formula	space group	case	functional	remark	result
La2CoNiO6	R-3	-	HSE	without LO-TO splitting	ω_max(Γ) 629 cm^-1
RuCoAl	Cmcm	-1.6% biaxial strain in the (001) plane	optB88-vdW	-	N(E) within ~0.2 eV of EF 1.037 states/eV per atom; spin polarisation in the vicinity of the Fermi level -24.35 %; maximum local spin moment 1.449 Bohr magnetons
molybdenum mononitride	R3m	-	r²SCAN-L	-	N(E) within ~0.2 eV of EF 0.408 states/eV per atom; Fermi velocity averaged over the Fermi surface 6.096 10⁵ m/s
ZrAuGa	C2/m	-	GGA-PBEsol	-	bulk modulus B 143 GPa